Calculated properties

Q: What does SevenNet-0 (machine-learned potential) give for Ce4S5O3 (P-43m)?
A: The formation enthalpy is -2.1 eV per atom.

Q: What does hybrid DFT (HSE06) give for Bi_Te (3-fold site) in monoclinic RuFeTe4 (P2/m) (1 out of 16)?
A: The calculated largest energy gap near the Fermi level is 0.680 eV and the calculated energy of the lowest unoccupied state relative to the highest occupied state is 0.000 eV.

Q: What does hybrid DFT (HSE06) give for Tl2Pb2Se3 (C2/m)?
A: The formation enthalpy is -0.5 eV per atom.

Q: What does DFT (LDA) give for a (110) slab of orthorhombic CaMg2Cu2 (Cmc21) (8.1-Å-thick slab) (remark: doubtful: it includes the strain energy of another functional's geometry)?
A: The surface formation energy is 1.0 J m⁻².

Task: estimate the HISS+SOC result for a (100) slab of orthorhombic La4RuIr (Cmmm) (14.1-Å-thick slab).
Answer: DOS within ~0.2 eV of EF 0.429 states/eV per atom

Task: estimate the hybrid DFT (HSE06) result for V_Ge⁰ (site 3 of 7) in rhombohedral SnGe (R3m) (Ge-rich limit, 42-atom supercell) (remark: doubtful: it includes the strain energy of another functional's geometry).
Answer: energy of formation 2.1 eV

Q: What does B3PW91 give for triclinic In3Ga3NP4As (P1) (remark: doubtful: it includes the strain energy of another functional's geometry)?
A: The ΔE_mix vs. R3 In6NP4As and R3 Ga6NP4As is -10.91 meV atom⁻¹.

Q: What does r2SCAN+D3(BJ) give for Sb_Se in trigonal TiPt2S5Se (P3m1) (1 out of 4)?
A: The substitutional energy is 1.9 eV.

Task: estimate the HISS result for a (100) slab of tetragonal YInV2O8 (I-4m2) (3.5-Å-thick slab).
Answer: ionization energy 9.0 eV

Task: estimate the hybrid DFT (HSE06) result for V_Ti⁰ in cubic Ti2NbSn (Fm-3m) (32-atom cell, μi = μi(pure element)) (remark: doubtful: it includes the strain energy of another functional's geometry).
Answer: energy of formation 2.1 eV

Q: What does MGGAC give for triclinic In2AlGaSe6 (P1)?
A: The conduction-band effective mass is 0.25 m₀.

Q: What does MS-PBEl give for the (100) surface of CaAg2SiSe4 (I222) (14.1 Å film) (remark: doubtful: the cells may differ in a second way, such as a distortion that only some of them made, so their differences needn't come from the stated change)?
A: The calculated VBM–CBM gap is 0.6 eV.